DFT results

* cubic CuZnBi (F4̄3m, cubic), (110) facet, slab thickness = 10.9 Å: r2SCAN nearest-neighbor distance averaged over all atoms 2.589 Å, film thickness measured between the outermost atomic centers 9.579 Å, minimum interatomic distance 2.439 Å
* Rb2PdI6 (I4/m), (101) surface, 6.3 Å film: HSE06 nearest-neighbor distance averaged over all atoms 2.923 Å, film thickness measured between the outermost atomic centers 3.219 Å, minimum interatomic distance 2.685 Å
* AuAg4In (Cmmm), (100) surface, 8.2 Å film: r2SCAN nearest-neighbor distance averaged over all atoms 2.881 Å, film thickness measured between the outermost atomic centers 6.533 Å, minimum interatomic distance 2.834 Å
* monoclinic USbAsO₆ (Cm, monoclinic), freestanding sheet, 2L: r2SCAN+D3(BJ) nearest-neighbor distance averaged over all atoms 1.852 Å, distance between the outermost atomic planes 8.126 Å, average spacing between adjacent layers 4.870 Å
* trigonal TlMnVCl₆ (P312, trigonal), (112̄0) facet, slab thickness = 6.3 Å: r2SCAN nearest-neighbor distance averaged over all atoms 2.373 Å, film thickness measured between the outermost atomic centers 6.206 Å, minimum interatomic distance 2.210 Å
* rhombohedral indium oxide (R3̄, rhombohedral), (112̄0) facet, slab thickness = 11.1 Å: HSE06 nearest-neighbor distance averaged over all atoms 2.085 Å, film thickness measured between the outermost atomic centers 10.33 Å, minimum interatomic distance 1.993 Å
* orthorhombic CeAl (Cmcm, orthorhombic), (110) facet, slab thickness = 14.4 Å: PBEsol nearest-neighbor distance averaged over all atoms 2.812 Å, film thickness measured between the outermost atomic centers 12.90 Å, minimum interatomic distance 2.595 Å
* Ba5Sb4 (Cmce), (001) surface, 9.0 Å film: HSE06 nearest-neighbor distance averaged over all atoms 3.294 Å, film thickness measured between the outermost atomic centers 7.099 Å, minimum interatomic distance 2.865 Å